Q: What does HSE06 on r²SCAN+rVV10 geometries give for NaCl-type Al0.83Sc0.17N with In substituting 4.17% of the cations (σ = 0, single SQS configuration, Al38Sc8In2N48) (remark: not checked against measurements)?
A: The highest filled level relative to the wurtzite phase's (aligned at the anions) is 0.97 eV and the lowest empty level relative to the wurtzite phase's (aligned at the anions) is -0.41 eV.

Task: estimate the HSE06 on r²SCAN+rVV10 geometries result for NaCl-type AlN with Gd substituting 16.7% of the cations (σ = 0, single SQS configuration, Al40Gd8N48) (remark: not checked against measurements; 4f levels left out).
Answer: highest filled level relative to the wurtzite phase's (aligned at the anions) 0.75 eV and lowest empty level relative to the wurtzite phase's (aligned at the anions) -0.55 eV

Task: estimate the HSE06 on r²SCAN+rVV10 geometries result for NaCl-type ZnO with Be substituting 16.7% of the cations (σ = 0, single SQS configuration, Zn40Be8O48) (remark: not checked against measurements).
Answer: highest filled level relative to the wurtzite phase's (aligned at the anions) 0.04 eV and lowest empty level relative to the wurtzite phase's (aligned at the anions) 0.09 eV

Task: estimate the HSE06 on r²SCAN+rVV10 geometries result for rs-AlN with 4.17 cation% Mg and 4.17 cation% Zr (σ = 0, single SQS configuration, Al44Mg2Zr2N48) (remark: not checked against measurements).
Answer: highest filled level relative to the wurtzite phase's (aligned at the anions) 0.76 eV and lowest empty level relative to the wurtzite phase's (aligned at the anions) -0.37 eV

Q: What does HSE06 on r²SCAN+rVV10 geometries give for sphalerite-structure GaN:Sc (45.8 at.% of cations) (σ = 0, single SQS configuration, Ga26Sc22N48) (remark: not checked against measurements)?
A: The highest filled level relative to the wurtzite phase's (aligned at the anions) is -0.22 eV and the lowest empty level relative to the wurtzite phase's (aligned at the anions) is -0.18 eV.

Task: estimate the HSE06 on r²SCAN+rVV10 geometries result for rock salt AlN with Er on 16.7% of the cation sites (stress-free, one quasi-random Al40Er8N48 cell) (remark: not checked against measurements; 4f levels left out).
Answer: highest filled level relative to the wurtzite phase's (aligned at the anions) 1.07 eV and lowest empty level relative to the wurtzite phase's (aligned at the anions) -0.42 eV

Task: estimate the HSE06 on r²SCAN+rVV10 geometries result for zinc blende GaN with Sc on 4.17% of the cation sites (stress-free, one quasi-random Ga46Sc2N48 cell) (remark: not checked against measurements).
Answer: highest filled level relative to the wurtzite phase's (aligned at the anions) 0.01 eV and lowest empty level relative to the wurtzite phase's (aligned at the anions) -0.18 eV

Q: What does HSE06 on r²SCAN+rVV10 geometries give for zinc blende GaN with Sc on 12.5% of the cation sites (stress-free, one quasi-random Ga42Sc6N48 cell) (remark: not checked against measurements)?
A: The highest filled level relative to the wurtzite phase's (aligned at the anions) is -0.06 eV and the lowest empty level relative to the wurtzite phase's (aligned at the anions) is -0.16 eV.

Task: estimate the HSE06 on r²SCAN+rVV10 geometries result for layered hexagonal (held flat) AlN with Zn on 8.33% of the cation sites and Si on 8.33% of the cation sites (stress-free, one quasi-random Al40Zn4Si4N48 cell) (remark: not checked against measurements).
Answer: highest filled level relative to the wurtzite phase's (aligned at the anions) 0.55 eV and lowest empty level relative to the wurtzite phase's (aligned at the anions) 0.27 eV

Task: estimate the HSE06 on r²SCAN+rVV10 geometries result for B3-type Zn0.67Mg0.33O:Sn with cation-site occupancies of 2.08% Sn and 2.08% compensating vacancies (σ = 0, single SQS configuration, Zn30Mg16SnO48) (remark: not checked against measurements).
Answer: highest filled level relative to the wurtzite phase's (aligned at the anions) 0.08 eV and lowest empty level relative to the wurtzite phase's (aligned at the anions) -0.21 eV

Q: What does HSE06 on r²SCAN+rVV10 geometries give for Al0.67Sc0.33N constrained to the flat-layered hexagonal structure and containing 6.25% Mg on a cation basis plus compensating V_N on 2.08% of the N sublattice (σ = 0, single SQS configuration, Al29Sc16Mg3N47) (remark: not checked against measurements)?
A: The highest filled level relative to the wurtzite phase's (aligned at the anions) is 1.10 eV and the lowest empty level relative to the wurtzite phase's (aligned at the anions) is -0.17 eV.

Task: estimate the HSE06 on r²SCAN+rVV10 geometries result for NaCl-type AlN with Yb substituting 8.33% of the cations (σ = 0, single SQS configuration, Al44Yb4N48) (remark: not checked against measurements; 4f levels left out).
Answer: highest filled level relative to the wurtzite phase's (aligned at the anions) 0.86 eV and lowest empty level relative to the wurtzite phase's (aligned at the anions) 0.03 eV

Q: What does HSE06 on r²SCAN+rVV10 geometries give for rs-AlN with 16.7 cation% Mg and 16.7 cation% Ti (σ = 0, single SQS configuration, Al32Mg8Ti8N48) (remark: not checked against measurements)?
A: The highest filled level relative to the wurtzite phase's (aligned at the anions) is 0.23 eV and the lowest empty level relative to the wurtzite phase's (aligned at the anions) is -0.41 eV.

Task: estimate the HSE06 on r²SCAN+rVV10 geometries result for ZB AlN containing 16.7% zinc and 8.33% tantalum (cation basis) (σ = 0, single SQS configuration, Al36Zn8Ta4N48) (remark: not checked against measurements).
Answer: highest filled level relative to the wurtzite phase's (aligned at the anions) 0.32 eV and lowest empty level relative to the wurtzite phase's (aligned at the anions) -0.80 eV

Q: What does HSE06 on r²SCAN+rVV10 geometries give for layered hexagonal Al0.67Sc0.33N with Si donors on 6.25% of the cation sublattice and compensating metal-site vacancies on 2.08% of it, flat layers imposed (σ = 0, single SQS configuration, Al28Sc16Si3N48) (remark: not checked against measurements)?
A: The highest filled level relative to the wurtzite phase's (aligned at the anions) is 0.57 eV and the lowest empty level relative to the wurtzite phase's (aligned at the anions) is -0.52 eV.

Task: estimate the HSE06 on r²SCAN+rVV10 geometries result for sphalerite-structure GaN:Sc (16.7 at.% of cations) (σ = 0, single SQS configuration, Ga40Sc8N48) (remark: not checked against measurements).
Answer: highest filled level relative to the wurtzite phase's (aligned at the anions) -0.07 eV and lowest empty level relative to the wurtzite phase's (aligned at the anions) -0.16 eV

Task: estimate the HSE06 on r²SCAN+rVV10 geometries result for layered hexagonal (held flat) GaN with Gd on 16.7% of the cation sites (stress-free, one quasi-random Ga40Gd8N48 cell) (remark: not checked against measurements; 4f levels left out).
Answer: highest filled level relative to the wurtzite phase's (aligned at the anions) 0.67 eV and lowest empty level relative to the wurtzite phase's (aligned at the anions) -0.15 eV

Q: What does HSE06 on r²SCAN+rVV10 geometries give for layered hexagonal (held flat) GaN (stress-free) (remark: not checked against measurements)?
A: The highest filled level relative to the wurtzite phase's (aligned at the anions) is 0.49 eV and the lowest empty level relative to the wurtzite phase's (aligned at the anions) is -0.02 eV.

Q: What does HSE06 on r²SCAN+rVV10 geometries give for NaCl-type Al0.67Sc0.33N with Ti on 6.25% of cation sites, compensated by 2.08% cation-site vacancies (σ = 0, single SQS configuration, Al28Sc16Ti3N48) (remark: not checked against measurements)?
A: The highest filled level relative to the wurtzite phase's (aligned at the anions) is 0.47 eV and the lowest empty level relative to the wurtzite phase's (aligned at the anions) is -1.31 eV.

Task: estimate the HSE06 on r²SCAN+rVV10 geometries result for nonpolar layered hexagonal Al0.75Sc0.25N with its layers held flat and magnesium substituting for 2.08% of the cations and oxygen for 2.08% of the anions (σ = 0, single SQS configuration, Al35Sc12MgN47O) (remark: not checked against measurements).
Answer: highest filled level relative to the wurtzite phase's (aligned at the anions) 1.24 eV and lowest empty level relative to the wurtzite phase's (aligned at the anions) -0.40 eV

Task: estimate the HSE06 on r²SCAN+rVV10 geometries result for ZB GaN containing 25% magnesium and 25% titanium (cation basis) (σ = 0, single SQS configuration, Ga24Mg12Ti12N48) (remark: not checked against measurements).
Answer: highest filled level relative to the wurtzite phase's (aligned at the anions) 0.02 eV and lowest empty level relative to the wurtzite phase's (aligned at the anions) -0.27 eV

Task: estimate the HSE06 on r²SCAN+rVV10 geometries result for ZB GaN containing 25% zinc and 25% zirconium (cation basis) (σ = 0, single SQS configuration, Ga24Zn12Zr12N48) (remark: not checked against measurements).
Answer: highest filled level relative to the wurtzite phase's (aligned at the anions) -0.05 eV and lowest empty level relative to the wurtzite phase's (aligned at the anions) -0.26 eV

Q: What does HSE06 on r²SCAN+rVV10 geometries give for sphalerite-structure GaN:Yb (33.3 at.% of cations) (σ = 0, single SQS configuration, Ga32Yb16N48) (remark: not checked against measurements; 4f levels left out)?
A: The highest filled level relative to the wurtzite phase's (aligned at the anions) is -0.08 eV and the lowest empty level relative to the wurtzite phase's (aligned at the anions) is -0.11 eV.

Task: estimate the HSE06 on r²SCAN+rVV10 geometries result for sphalerite-structure Ga0.75Sc0.25N:In (4.17 at.% of cations) (σ = 0, single SQS configuration, Ga34Sc12In2N48) (remark: not checked against measurements).
Answer: highest filled level relative to the wurtzite phase's (aligned at the anions) -0.15 eV and lowest empty level relative to the wurtzite phase's (aligned at the anions) -0.18 eV